DFT results

Experimentally, unstrained Cu3SbS4 (famatinite, I-42m) has a band gap of 0.74 eV (298 K). According to DFT-HSE06, famatinite Cu3SbS4 in I-42m (+1% uniaxial strain along [001], other dimensions held) (remark: doubtful) has a calculated VBM–CBM gap of 0.45 eV.
According to HISS, CuAuInAlTe₄ in #82 (-0.8% biaxial strain in the (110) plane) has a calculated VBM–CBM gap of 1.16 eV.
According to DFT-HSE06, ScRuC2 in P4/nmm has a calculated VBM–CBM gap of 0.00 eV.
At the N12-SX level, C₂ClNO in #2 (at 1 GPa) shows a calculated VBM–CBM gap of 4.94 eV.
At the DFT (LDA) level, C10H6Cl2N2O4 in P-1 (+2% biaxial strain in the (001) plane, other dimensions held) shows a calculated VBM–CBM gap of 1.32 eV.
At the MS-PBEl level, PbCo2F6 in P-31m shows a calculated VBM–CBM gap of 2.12 eV.
At the r2SCAN+D4 level, ordered Sb₁.₅P₃As₀.₅Ga₂ in #160 shows a calculated VBM–CBM gap of 0.00 eV.
At the DFT-HSE06 level, C₆H₁₆I₂N₂Pd in #15 (at 1 GPa) shows a calculated VBM–CBM gap of 2.64 eV.